AlH3F(ads) → AlH3(ads) + F(ads) on Al-terminated Al3Ta(110) by harmonic transition-state theory on r²SCAN+rVV10//rev-vdW-DF2 (remark: the same calculation in rev-vdW-DF2 missed its lab check on barriers; only an estimate, as no saddle converged) → log10(kf/s⁻¹) at 200 °C 10.1, log10(kf/s⁻¹) at 300 °C 10.6, log10(kf/s⁻¹) at 400 °C 11.0, log10(k_rev/s⁻¹) at 300 °C, per site at unit coverages 10.9